Computed values

* monoclinic Lu$_{14}$Na$_{4}$K$_{5}$RbO$_{26}$ (Pm, monoclinic): r²SCANh ρ 7.52 g cm⁻³, energy relative to competing phases 36 meV/atom
* cubic GdN$_{3}$Se (Pm-3m, cubic): DFT (r2SCAN) ρ 8.18 g cm⁻³, energy relative to competing phases 1402 meV/atom, crystal binding energy relative to isolated atoms 3.76 eV/atom, DOS at the Fermi level 0.35 per eV per atom
* CsKAu2Cl6 (I-4m2): r²SCAN+rVV10 ρ 4.57 g cm⁻³, energy relative to competing phases 20 meV/atom, crystal binding energy relative to isolated atoms 2.98 eV/atom
* monoclinic CoLa$_{2}$NaO$_{6}$ (P2$_{1}$/c, monoclinic): DFT (PBE) ρ 5.92 g cm⁻³, crystal binding energy relative to isolated atoms 5.57 eV/atom, DOS at the Fermi level 0.72 per eV per atom
* hexagonal PbTh (P6$_{3}$22, hexagonal): DFT (r2SCAN) ρ 11.46 g cm⁻³, energy relative to competing phases 210 meV/atom, crystal binding energy relative to isolated atoms 4.65 eV/atom, DOS at the Fermi level 0.84 per eV per atom; vs measured: PbTh (tetragonal, related to α-ThSi2, I41/amd): density 12.51 g/cm³ (X-ray density, X-ray powder diffraction)
* rhombohedral Li$_{5}$AsTe (R-3m, rhombohedral): r²SCAN+rVV10 ρ 3.01 g cm⁻³, crystal binding energy relative to isolated atoms 2.91 eV/atom
* monoclinic Cr$_{2}$La$_{2}$C$_{3}$ (C2/m, monoclinic): DFT (PBEsol) ρ 6.74 g cm⁻³, DOS at the Fermi level 0.64 per eV per atom
* Ti7W (Im-3m): DFT (r2SCAN) ρ 6.31 g cm⁻³, energy relative to competing phases 103 meV/atom, crystal binding energy relative to isolated atoms 5.01 eV/atom, DOS at the Fermi level 1.44 per eV per atom
* orthorhombic IrCeGe (Pnma, orthorhombic): DFT (r2SCAN) ρ 11.44 g cm⁻³, crystal binding energy relative to isolated atoms 5.90 eV/atom, DOS at the Fermi level 0.75 per eV per atom
* orthorhombic SnInAgS$_{4}$ (Imma, orthorhombic): r²SCAN+rVV10 ρ 4.99 g cm⁻³, energy relative to competing phases -30 meV/atom, crystal binding energy relative to isolated atoms 3.66 eV/atom; vs measured: SnInAgS4 (spinel, Fd-3m): density 4.923 g/cm³ (X-ray density)
* cubic Ca$_{2}$LiGe (Fm-3m, cubic): DFT (r2SCAN) ρ 2.71 g cm⁻³, energy relative to competing phases 94 meV/atom, crystal binding energy relative to isolated atoms 2.85 eV/atom, DOS at the Fermi level 0.46 per eV per atom
* hexagonal LiNaTe (P6$_{3}$/mmc, hexagonal): DFT (PBE) ρ 3.46 g cm⁻³, energy relative to competing phases 44 meV/atom, crystal binding energy relative to isolated atoms 2.66 eV/atom
* tetragonal CrMnRbF$_{6}$ (P4$_{2}$/mmc, tetragonal): DFT (PBE) ρ 3.72 g cm⁻³, energy relative to competing phases 16 meV/atom, crystal binding energy relative to isolated atoms 4.35 eV/atom; vs measured: CrMnRbF6 (cubic, Fd-3m): density 3.76 g/cm³ (pycnometry)
* triclinic ZnCoBa$_{4}$As$_{4}$ (P-1, triclinic): DFT (r2SCAN) ρ 5.33 g cm⁻³, energy relative to competing phases 55 meV/atom, crystal binding energy relative to isolated atoms 3.63 eV/atom
* hexagonal Ru$_{4}$B$_{5}$P (P-6m2, hexagonal): DFT (r2SCAN) ρ 8.11 g cm⁻³, DOS at the Fermi level 0.421 per eV per atom
* hexagonal PuLiSb (P6$_{3}$/mmc, hexagonal): DFT (PBE) ρ 8.78 g cm⁻³, energy relative to competing phases -10 meV/atom, crystal binding energy relative to isolated atoms 3.21 eV/atom, DOS at the Fermi level 1.11 per eV per atom